ωB97M-V//r2SCAN+rVV10 gives the reaction [C2H3O2]* + Ru(tmm)(CO)3 → [C2H3O2]Ru(tmm)(CO)2* + CO (Ru(tmm)(CO)3 = tricarbonyl(trimethylenemethane)ruthenium) at a full inhibitor layer of acetic acid (bound by AcOH + OH* → C2H3O2* + H2O; 5.4 per nm²), less one molecule per cell, on amorphous Al2O3 with 7.2 OH per nm² (1.11 nm² cell) (remark: not checked against measurements; one patch of a glass that a learned potential made; the reference layer relaxed to a lower form; the slab has a lower form) a reaction energy to the adsorbed products, relative to the separated reactants of 0.40 eV and an energy of the separated products relative to the separated reactants of 0.63 eV.